Calculated properties

cubic yttrium oxide, Si_{Y}, charge 0, spin 1/2, on the Y site with 6 O at a mean 2.28 Å, about C1 symmetry, nucleus: Y with 6 O at 2.20 to 2.65 Å, with the most spin
functional: HSE06
remark: hardly checked against measurements for such a metal; this charge is never the stable one; the orbital term is left out, and may be large; the isotropic part lacks core polarization
smallest-magnitude principal value of the ⁸⁹Y hyperfine tensor: -75.0 MHz
intermediate-magnitude principal value of the ⁸⁹Y hyperfine tensor: -76.2 MHz
⁸⁹Y principal hyperfine coupling constant (largest in magnitude): -88.3 MHz